Calculated properties

| Formula | Symmetry | Case | Method | Remark | Maximum zone-center phonon frequency (no LO-TO splitting) [cm-1] |
|---|---|---|---|---|---|
| hexagonal SnSSe | No. 186 | biaxially strained by +1% in the (0001) plane | PET-OMat-S+D3(BJ) (machine-learned potential) | without LO-TO splitting | 316 |
| rhombohedral Ga7P2AsSb4 | No. 160 | - | PET-OMAD-S (machine-learned potential) | without LO-TO splitting | 341 |